Calculated properties

Compound & Case & Method & Remark & Result \\
\hline
(101)-oriented α-cristobalite SiO$_{2}$ with a single-silanol surface concentration of 4.9 × 10¹⁴ cm⁻² & O atom (in C8H21HfN2O; bonded to H and Hf; accepting an H bond from O) of the adsorbed product of the step O-Hf(NEt2)3* + H2O → O-Hf(NEt2)2(OH)* + HNEt2 (earlier: Hf(NEt2)4 binds at O-H and loses NEt2 as HNEt2), coverage 0.61 per nm² & r2SCAN+rVV10 & the product may have lower forms & d(O–H) 0.96 Å; d(O–Hf) 2.01 Å; length of the hydrogen bond accepted from oxygen, measured between H and the acceptor 1.66 Å; z coordinate relative to the highest non-hydrogen atom of the slab without adsorbate 1.4 Å \\
hydroxylated α-Al$_{2}$O$_{3}$(0001) surface with 15.3 bridging OH groups per nm² & surface O atom (bonded to H and Al, and to Al of the adsorbate; donating 2 H bonds to O; 0.2 Å above the adsorbate-free surface's top heavy atom) beside the adsorbed product of the step O-H* + AlEt3 → O-AlEt2* + C2H6, coverage 0.73 per nm² & r2SCAN+rVV10 & the product may have lower forms & d(O–H) 0.99 Å; d(O–Al) 1.88 Å; distance from surface O to the bonded Al atom of the adsorbate 1.89 Å; minimum d(H···A) for hydrogen bonds donated to O 1.83 Å \\
hydroxylated ($\bar{1}$11) face of monoclinic-phase ZrO$_{2}$ bearing 4.5 bridging OH groups per square nanometer & surface O atom (bonded to H and Zr, and to Hf of the adsorbate; 1.0 Å above the adsorbate-free surface's top heavy atom) beside reacted HfCp(NMe2)3 (turned into C11H24HfN3 (with H from the slab, on O)), coverage 0.75 per nm² & r2SCAN+rVV10 & other products may be lower & d(O–H) 0.97 Å; d(O–Zr) 2.26 Å; distance from surface O to the bonded Hf atom of the adsorbate 2.10 Å \\
HfO$_{2}$($\bar{1}$11) (monoclinic, hydroxylated, 2.3 terminal OH nm⁻² + 2.3 bridging OH nm⁻²) & surface O atom (bonded to H and Hf, and to Hf of the adsorbate; level with the adsorbate-free surface's top heavy atom) beside intact adsorbed Hf(NEtMe)4, coverage 0.76 per nm² & r2SCAN+rVV10 & - & d(O–H) 0.96 Å; d(O–Hf) 2.12 Å; distance from surface O to the bonded Hf atom of the adsorbate 2.15 Å \\